transition-state theory on RPBE//r2SCAN+rVV10 gives the reaction H2(g) + Cl* → H* + HCl(g) (exchange with a surface group; the two bonds swap partners) at a surface Si atom on chlorine-terminated Si(001)-2×1 surface, in-plane strain −1.5% (positive = tensile) (2.29 nm² cell) (remark: not checked against measurements) a log₁₀ of the rate of crossing the barrier from the gas, per free site, in s⁻¹, at p = 1 Torr and T = 400 °C of -14.0, a log₁₀ of the rate of crossing the barrier from the gas, per free site, in s⁻¹, at p = 1 Torr and T = 600 °C of -9.8, a log₁₀ of the rate of crossing the barrier from the gas, per free site, in s⁻¹, at p = 1 Torr and T = 800 °C of -7.2 and a log₁₀ of the rate of crossing the barrier from the gas, per free site, in s⁻¹, at p = 1 Torr and T = 1000 °C of -5.3.